Q: What does r2SCAN give for La5O4(TeO3)2I3 [C2/m]?
A: The nearest-neighbour bond length d(Te–O) is 1.85 Å, the nearest-neighbour bond length d(La–O) is 2.34 Å and the nearest-neighbour bond length d(La–I) is 3.44 Å.

Q: What does r2SCAN give for La2Rh3CuSn4 [P-4m2]?
A: The nearest-neighbour bond length d(Rh–Sn) is 2.58 Å, the nearest-neighbour bond length d(Cu–Sn) is 2.64 Å and the nearest-neighbour bond length d(La–Rh) is 3.41 Å.

Task: estimate the r2SCAN result for Sc₃Ru₂Sn [P4/mmm, no. 123].
Answer: nearest-neighbour bond length d(Sc–Ru) 2.74 Å and nearest-neighbour bond length d(Sc–Sn) 3.05 Å

Q: What does r2SCAN give for Na₂UNpN₄ [P2/m, no. 10]?
A: The nearest-neighbour bond length d(U–N) is 2.23 Å, the nearest-neighbour bond length d(Np–N) is 2.28 Å and the nearest-neighbour bond length d(Na–N) is 2.65 Å.

Task: estimate the r2SCAN result for Sr2CaAlGe2 [Ibam].
Answer: nearest-neighbour bond length d(Al–Ge) 2.64 Å, nearest-neighbour bond length d(Ca–Ge) 3.03 Å and nearest-neighbour bond length d(Sr–Ge) 3.16 Å

Task: estimate the r2SCAN+rVV10 result for Al2RhC4O4Cl7 [P-1].
Answer: nearest-neighbour bond length d(C–O) 1.13 Å, nearest-neighbour bond length d(Rh–C) 1.95 Å and nearest-neighbour bond length d(Al–Cl) 2.11 Å

Q: What does r2SCAN give for Ti₃V₃Ir₂ [Pmm2, no. 25]?
A: The V–V nearest-neighbor distance is 2.40 Å, the nearest-neighbour bond length d(Ti–V) is 2.41 Å, the Ti–Ti nearest-neighbor distance is 2.45 Å, the nearest-neighbour bond length d(V–Ir) is 2.69 Å and the nearest-neighbour bond length d(Ti–Ir) is 2.70 Å.

Task: estimate the r2SCAN+rVV10 result for RbCrP₂Se₄S₃ [C2, no. 5].
Answer: nearest-neighbour bond length d(P–S) 2.03 Å, nearest-neighbour bond length d(P–Se) 2.18 Å, nearest-neighbour bond length d(Cr–S) 2.41 Å and nearest-neighbour bond length d(Rb–S) 3.34 Å

Task: estimate the r2SCAN result for Ba₄Au₃ [R3̄m, no. 166].
Answer: nearest-neighbour bond length d(Ba–Au) 3.39 Å

Task: estimate the r2SCAN result for Sc₄MgAg₅ [P4/mmm, no. 123].
Answer: nearest-neighbour bond length d(Mg–Ag) 2.91 Å and nearest-neighbour bond length d(Sc–Ag) 2.94 Å

Q: What does r2SCAN give for NaBe₂GaF₈ [C2/m, no. 12]?
A: The nearest-neighbour bond length d(Be–F) is 1.46 Å, the nearest-neighbour bond length d(Ga–F) is 1.86 Å and the nearest-neighbour bond length d(Na–F) is 2.25 Å.

Task: estimate the r2SCAN+rVV10 result for C₆H₁₄ClGdN₁₀O₇ [P1̄, no. 2].
Answer: nearest-neighbour bond length d(O–H) 0.97 Å, nearest-neighbour bond length d(N–H) 1.01 Å, nearest-neighbour bond length d(C–H) 1.09 Å, nearest-neighbour bond length d(C–O) 1.25 Å, N–N nearest-neighbor distance 1.28 Å and nearest-neighbour bond length d(C–N) 1.33 Å

Q: What does r2SCAN give for RhPtB [Fdd2]?
A: The nearest-neighbour bond length d(Rh–B) is 2.11 Å and the nearest-neighbour bond length d(Pt–B) is 2.23 Å.

Task: estimate the r2SCAN result for Sc₅Hf [C2/m, no. 12].
Answer: Sc–Sc nearest-neighbor distance 3.19 Å and nearest-neighbour bond length d(Sc–Hf) 3.25 Å

Task: estimate the r2SCAN+rVV10 result for CeHBr₂ [P6₃/mmc, no. 194].
Answer: nearest-neighbour bond length d(Ce–H) 2.33 Å and nearest-neighbour bond length d(Ce–Br) 3.03 Å

Q: What does r2SCAN give for CoNiRh₂ [P4/mmm, no. 123]?
A: The nearest-neighbour bond length d(Co–Rh) is 2.58 Å and the nearest-neighbour bond length d(Ni–Rh) is 2.58 Å.